First-principles data

binary-encounter-Bethe (BEB) theory on G0W0 levels//ωB97X-D3(BJ) predicts that gaseous SnHF2 (name: difluorohydridotin) (remark: not checked against measurements) has a peak position of the electron-impact ionization cross section of 90 eV.
binary-encounter-Bethe (BEB) theory on G0W0 levels//ωB97X-D3(BJ) predicts that gaseous CH2CHO (name: vinoxy radical) (remark: not checked against measurements) has a peak position of the electron-impact ionization cross section of 84 eV.
binary-encounter-Bethe (BEB) theory on G0W0 levels//ωB97X-D3(BJ) predicts that gaseous GaCl2(OH) (name: dichloro(hydroxo)gallium) (remark: not checked against measurements) has a peak position of the electron-impact ionization cross section of 80 eV.
binary-encounter-Bethe (BEB) theory on G0W0 levels//ωB97X-D3(BJ) gives gaseous AlBr2I (name: dibromoiodoaluminium) (remark: not checked against measurements) a peak position of the electron-impact ionization cross section of 57 eV.
binary-encounter-Bethe (BEB) theory on G0W0 levels//ωB97X-D3(BJ) predicts that gaseous NMe (name: methylnitrogen) (remark: not checked against measurements) has a peak position of the electron-impact ionization cross section of 80 eV.
binary-encounter-Bethe (BEB) theory on G0W0 levels//ωB97X-D3(BJ) predicts that gaseous MgH(NMe2) (name: (dimethylamido)hydridomagnesium) (remark: not checked against measurements) has a peak position of the electron-impact ionization cross section of 66 eV.
binary-encounter-Bethe (BEB) theory on G0W0 levels//ωB97X-D3(BJ) gives gaseous MgEt2 (name: diethylmagnesium) (remark: not checked against measurements) a peak position of the electron-impact ionization cross section of 64 eV.
binary-encounter-Bethe (BEB) theory on G0W0 levels//ωB97X-D3(BJ) gives gaseous HCOF (name: formyl fluoride) (remark: not checked against measurements) a peak position of the electron-impact ionization cross section of 105 eV.
binary-encounter-Bethe (BEB) theory on G0W0 levels//ωB97X-D3(BJ) predicts that gaseous SF2 (name: sulfur difluoride) (remark: not checked against measurements) has a peak position of the electron-impact ionization cross section of 97 eV.
binary-encounter-Bethe (BEB) theory on G0W0 levels//ωB97X-D3(BJ) predicts that gaseous CHBr3 (name: tribromomethane) (remark: not checked against measurements) has a peak position of the electron-impact ionization cross section of 62 eV.
binary-encounter-Bethe (BEB) theory on G0W0 levels//ωB97X-D3(BJ) gives gaseous n-C6H14 (name: hexane) (remark: not checked against measurements) a peak position of the electron-impact ionization cross section of 72 eV.
binary-encounter-Bethe (BEB) theory on G0W0 levels//ωB97X-D3(BJ) gives gaseous AlMe(OSiH3) (name: methyl(siloxo)aluminium) (remark: not checked against measurements) a peak position of the electron-impact ionization cross section of 67 eV.
binary-encounter-Bethe (BEB) theory on G0W0 levels//ωB97X-D3(BJ) predicts that gaseous SnMe2(NH2)2 (name: diamidodimethyltin) (remark: not checked against measurements) has a peak position of the electron-impact ionization cross section of 70 eV.
binary-encounter-Bethe (BEB) theory on G0W0 levels//ωB97X-D3(BJ) gives gaseous GaMePh (name: methyl(phenyl)gallium) (remark: not checked against measurements) a peak position of the electron-impact ionization cross section of 70 eV.
binary-encounter-Bethe (BEB) theory on G0W0 levels//ωB97X-D3(BJ) predicts that gaseous GeCl3(NMe2) (name: trichloro(dimethylamino)germane) (remark: not checked against measurements) has a peak position of the electron-impact ionization cross section of 70 eV.
binary-encounter-Bethe (BEB) theory on G0W0 levels//ωB97X-D3(BJ) predicts that gaseous Sn(allyl)Me3 (name: (allyl)trimethyltin) (remark: not checked against measurements) has a peak position of the electron-impact ionization cross section of 68 eV.
binary-encounter-Bethe (BEB) theory on G0W0 levels//ωB97X-D3(BJ) predicts that gaseous GeHMe3 (name: trimethylgermane) (remark: not checked against measurements) has a peak position of the electron-impact ionization cross section of 67 eV.